Simulation summary

CsRb2LuF6 (P21)
functional: r2SCAN
εs: 7.8

NaGaO2 (No. 166)
functional: r2SCAN
εs: 10.3

LiSc(CN2)2 (P2/m)
functional: r²SCAN+rVV10
εs: 14.9

TlAuCl4 (No. 15)
functional: r²SCAN+rVV10
εs: 10.2

Ho2MgTiO6 (No. 11)
functional: PBEsol
εs: 32.6

ordered TlBr0.75Cl0.25 (No. 123)
functional: r²SCAN+rVV10
εs: 38.6

PdPtP4 (No. 14)
functional: r²SCAN+rVV10
εs: 20.7

KCu3S2 (No. 12)
functional: r2SCAN
εs: 10.7

LiBa2TcO6 (No. 225)
functional: r2SCAN
εs: 27.6

RbSnBr3 (No. 161)
functional: r²SCAN+rVV10
εs: 18.2

thenardite (Na2SO4)
functional: r2SCAN
εs: 5.3
measured: static permittivity 7.9 (298 K)

CdGeP2S6 (R3)
functional: r²SCAN+D4
εs: 20.2

Li2Si6O13 (No. 5)
functional: r²SCAN+rVV10
εs: 4.1

monoclinic InGaO3 (No. 12)
functional: r²SCAN+rVV10
εs: 9.9

Cs2SrI4 (I4/mmm)
functional: r²SCAN+rVV10
εs: 10.9

AgC2N3 (No. 63)
functional: r²SCAN+rVV10
εs: 7.3